First-principles data

With Stillinger-Weber (force field), we obtain for Cd2Hg2ZnSe5 (Cm) a bulk modulus of 55 GPa.
With PET-OMAD-S (machine-learned potential), we obtain for Al$_2$GaInP$_4$ (No. 38) a bulk modulus of 77 GPa.
Calculations on AuK$_5$I$_4$ (No. 12) with PBEsol yield a bulk modulus of 12 GPa.
Calculations on NaNbTe2 (P-6m2) with PBEsol yield a bulk modulus of 50 GPa.